At the PBEsol level, MnCoNi6 [Pmm2] (-1% uniaxial strain along [010]) shows a longest Ni bond length in the first coordination shell of 2.524 Å and an average transverse strain of 0.290 %.
When Hg3Li (P63/mmc) is measured, the formation enthalpy is -113 kJ/mol. According to PET-OMAD-S (machine-learned potential), Hg3Li [P63/mmc] has a ΔEf of -0.3 eV atom⁻¹.
At the GW (G0W0@LDA) level, CsKMgTe2 [P-4m2] shows a calculated E_gap of 2.4 eV.
At the PBE+D3(BJ) level, Au4C2N3F3 [P-62m] shows an average volume per atom of 16 Å3/atom.
At the PBE+D3(BJ) level, GeSSe [P3m1] shows a ΔEf of -0.2 eV atom⁻¹.
At the PBE level, a 2D slab of TiS2 shows an average nearest-neighbor distance ⟨dNN⟩ of 2.429 Å, a distance between the outermost atomic planes of 2.840 Å, a cell length a of 3.413 Å and an average Ti-site bond length (6 nearest neighbors) of 2.429 Å.
According to rev-vdW-DF2, TaWSe2Te2 [P3m1] (+3% biaxial strain in the (0001) plane) has an out-of-plane strain normal to (0001) of -1.268 %.
At the revPBE+D3(BJ) level, MgSnN2 [R3m] (remark: without LO-TO splitting) shows a maximum zone-center phonon frequency (no LO-TO splitting) of 654 cm-1.
According to GFN1-xTB (tight binding), zinc-blende Si0.5Sn0.5 has an average volume per atom of 27 Å3/atom.
At the r2SCAN level, Rb2Ca2FeO4 [C2/m] shows a largest local spin magnetic moment μ_spin of 3.650 μB.
According to SevenNet-0 (machine-learned potential), K3Bi2 [C2/c] has an average volume per atom of 42 Å3/atom.
According to SevenNet-l3i5 (machine-learned potential), YAlSi2O7 [C2] has a bulk modulus K of 153 GPa.
According to PBE, Nb3Al3C5 [P63/mmc] has an average DOS within approximately ±0.4 eV of the Fermi level of 0.299 states/eV per atom.
At the PET-OMat-S (machine-learned potential) level, Ru3Ga [I4/mmm] shows a ΔEf of 0.0 eV atom⁻¹.
At the PBEsol level, Cs2NaBiF6 [P4/mmm] (remark: doubtful) shows a lowest optical phonon frequency at Γ (imaginary shown as negative) of -66.38 cm-1.
According to r2SCAN, Rb3Sb2Cl9 [P321] has a calculated E_gap of 2.5 eV.
At the MACE-MPA-0 (machine-learned potential) level, PbZnS2 [P3m1] shows an average volume per atom of 27 Å3/atom.
At the PBE level, NbAl [P4/mmm] shows a mass density of 5.923 g cm⁻³, an average nearest-neighbor distance ⟨dNN⟩ of 2.825 Å, a cell length a of 2.825 Å, a c of 4.212 Å and an average Nb-site bond length (12 nearest neighbors) of 2.877 Å.
At the PBE level, HfZrTi2Si8 [Cm] (+1.6% biaxial strain in the (001) plane) shows an average volume per atom of 16 Å3/atom.
According to r2SCAN, RuNiAl2 [P4/mmm] has an average DOS within approximately ±0.2 eV of the Fermi level of 0.335 states/eV per atom and an average vF of 5.493 10⁵ m/s.
At the PBE level, Ir3Co5Si8 [Cm] shows a mass density of 8.950 g cm⁻³, an average nearest-neighbor distance ⟨dNN⟩ of 2.323 Å, a cell length a of 12.38 Å, a unit cell dimension b of 6.061 Å, a c of 5.419 Å and a conventional unit-cell parameter β of 90.73 degrees.
According to PBE, PbSiCSn [P3m1] has an average volume per atom of 23 Å3/atom.
At the PET-OMat-S (machine-learned potential) level, Ti2Mo2C3 [R3m] shows an average volume per atom of 11 Å3/atom.
At the r2SCAN level, KNiVO4 [R-3] shows a net magnetic moment μ of 0.0 μB/atom.